First-principles data

formula & space group & theory & result \\
\hline
Mn₂N₃Pb & Cmcm & LAK & calculated energy band gap 0.00 eV \\
AlCs₂H₆Li & Fm-3m & LAK & CBM effective mass 0.47 m_0 \\